La₃Ni₄P₄ (lanthanum nickel phosphide) (Immm) by r2SCAN meta-GGA => interband imaginary permittivity ε″ at 3 eV 10, interband imaginary permittivity ε″ at 5 eV 8.0
intermetallic Y₆Ru₅Pt (Immm) by r2SCAN meta-GGA => interband imaginary permittivity ε″ at 0.5 eV 57, interband imaginary permittivity ε″ at 0.75 eV 20, interband imaginary permittivity ε″ at 1 eV 14, interband imaginary permittivity ε″ at 1.25 eV 14, interband imaginary permittivity ε″ at 1.5 eV 15, interband imaginary permittivity ε″ at 2 eV 11